First-principles data

Task: estimate the ωB97M-V//ωB97X-D3(BJ) result for gaseous Mo(CO)5(py) (name: pentacarbonyl(pyridine)molybdenum).
Answer: C 2p share of the extra electron's orbital in the relaxed anion 69 %, N 2p share of the extra electron's orbital in the relaxed anion 26 % and root-mean-square radius of the extra electron's orbital in the relaxed anion 2.2 Å